Calculated properties

## hexagonal TiMo2GaC2 (P6_3/mmc, hexagonal), neutral Ga_C, 48 atoms/cell
DFT (PBEsol) results
average DOS within approximately ±0.4 eV of the Fermi level: 0.413 states/eV per atom

## black P (Cmce, orthorhombic)
r²SCAN+D3(BJ) results
bulk modulus: 35 GPa
expt.: bulk modulus 30.4 GPa (black, 298 K, isothermal)